scalar-relativistic r2SCAN gives an isolated pair of neutral La and Pb atoms (lowest electronic state found, the interaction energy over the bare nuclei's repulsion) (remark: not checked against measurements) a screening function (0.9 Å apart) of 0.00803, a screening function (1 Å apart) of 0.00569 and a screening function (1.1 Å apart) of 0.00406.